At the r2SCAN+rVV10 on rescaled r2SCAN geometries level, an interstitial chlorine atom in vanadium(III) nitride (VN) [P-6m2, no. 187] (Cl on the N site with the host atom pushed off it, p(HCl) = p(H2) = 1 bar, assuming no compound formation) (remark: not checked against measurements; the lowest interstitial has a host atom off its site, which may take a high barrier to reach; in the undisturbed crystal it would dissolve less, bind to vacancies much more strongly and perhaps move faster; the small cell strains the interstitial, raising its energy) shows a log10 of the solubility in Cl atoms per host atom (100 °C) of -134.2, a log10 of the solubility in Cl atoms per host atom (400 °C) of -76.7 and a log10 of the solubility in Cl atoms per host atom (800 °C) of -50.0. According to r2SCAN+rVV10//rev-vdW-DF2, CH3N(CH3)CHCH* dissociation to N(CH3)2* + C2H2* on NiAl(100)-Al (remark: the same calculation in rev-vdW-DF2 missed its lab check) has an activation barrier from the adsorbed reactant of 0.63 eV.